Computed values

formula	space group	method	result
Co2Ge	Pnma, orthorhombic	DFT-r2SCAN	⟨ε_2^inter⟩ (λ = 800–2500 nm) 43.0; mean absorption cross section per unit volume of a small sphere in water at wavelengths from 700 to 1350 nm 4.76 μm² per μm³; mean absorption cross section per unit volume of a small sphere in water at wavelengths from 400 to 700 nm 17.2 μm² per μm³
Y3NiGe2	Pnma, orthorhombic	r²SCAN+rVV10	crystal density 5.90 g/cm3; energy relative to the most stable decomposition products -19 meV per atom; cohesive energy 5.24 eV atom⁻¹; total density of states (TDOS) at E_F 0.40 per eV per atom